Calculated properties

formula & space group & system & method & result \\
\hline
CoPd(11$\bar{2}$0) surface & R$\bar{3}$m & d$_{slab}$ = 7.9 Å & MACE-MPA-0 (machine-learned potential) & γ$_{surf}$ 1.65 J/m^2 \\
α-rhombohedral B(0001) surface & - & d$_{slab}$ = 12.5 Å & DFT-r2SCAN & average nearest-neighbor distance 1.716 Å; slab thickness d between the centres of the outermost atoms 10.95 Å; separation of the closest pair of atoms 1.669 Å \\
ordered Mg$_{0.5}$Zn$_{0.5}$F$_{2}$ & Cmmm & - & DFT-PBE & arithmetic mean of the Voigt and Reuss shear moduli 40.39 GPa; VRH Young's modulus 106.2 GPa \\
HfMoCO & P3m1 & Nb at the Hf position ($\mathrm{Nb_{Hf}}$), 11.1% Nb doping & DFT (LDA) & cell length a 2.939 Å; c lattice constant 5.825 Å; average nearest-neighbor distance at the 6-coordinate dopant site 2.279 Å; change in average atomic volume -0.443 % \\